DFT-PBEsol run on orthorhombic CuSnZn2O4 in Pmm2, #25 finished: ΔE_f = -1.06 eV per atom
DFT-HSE06 run on trigonal KNaMnCl6 in P312, #149 finished: net magnetic moment μ = 0.33 Bohr magnetons per atom